| crystal | space group | case | theory | remark | result |
|---|---|---|---|---|---|
| triclinic AlGaIn2N2P2 | No. 1 | - | r²SCAN | - | formation enthalpy -0.3 eV/atom |
| monoclinic Li2Na2S3Se5V4 | No. 8 | - | GGA-PBEsol | - | formation enthalpy -1.0 eV/atom |
| (0001)-oriented trigonal Cu2Rh surface | No. 164 | 18.8 Å thin film | r²SCAN | - | mean nearest-neighbour distance 2.559 Å; separation of the film's two opposite outermost atomic planes 16.78 Å; shortest interatomic distance d_min 2.503 Å |
| (11-20)-oriented hexagonal AlC2V4Zn surface | No. 187 | 5.8 Å thin film | LDA | doubtful: it includes the strain energy of another functional's geometry | E_surf 3.4 J/m2 |